{"formula": "WPt3", "sg": "Pm-3m", "xc": "r2SCAN", "bulk modulus [GPa]": 289}
{"formula": "CuNi2O3", "sg": "#40", "xc": "r2SCAN+U", "bulk modulus [GPa]": 200}
{"formula": "wurtzite magnesium telluride", "xc": "r2SCAN+rVV10", "bulk modulus [GPa]": 38}
{"formula": "MgMnIr", "sg": "P4/nmm", "xc": "r2SCAN", "bulk modulus [GPa]": 93}
{"formula": "LuMnC2", "sg": "#194", "xc": "PBEsol", "bulk modulus [GPa]": 182}
{"formula": "Zn3Mn5O8", "sg": "R-3m", "xc": "r2SCAN+U", "bulk modulus [GPa]": 172}
{"formula": "CoNi", "sg": "#166", "xc": "r2SCAN", "bulk modulus [GPa]": 215}
{"formula": "SrLaVO4", "sg": "#9", "xc": "r2SCAN", "bulk modulus [GPa]": 140}
{"formula": "AlSiSe", "sg": "R-3m", "xc": "r2SCAN+rVV10", "bulk modulus [GPa]": 39}
{"formula": "Mn3AlB4", "sg": "#47", "xc": "r2SCAN", "bulk modulus [GPa]": 151}
{"formula": "scandium monogermanide (ScGe)", "sg": "#63", "xc": "r2SCAN", "bulk modulus [GPa]": 97}
{"formula": "NiRuTaO6", "sg": "#47", "xc": "r2SCAN+U", "bulk modulus [GPa]": 211}